{"formula": "Y2PtAs2", "sg": "P63mc, hexagonal", "xc": "r2SCAN meta-GGA", "remark": "without LO-TO splitting", "highest optical phonon frequency at Γ [1/cm]": 230}
{"formula": "Y2Se3", "sg": "Fddd", "case": "(001) surface, 18.1 Å film", "xc": "HISS", "ionization potential (IP) [eV]": 6.04}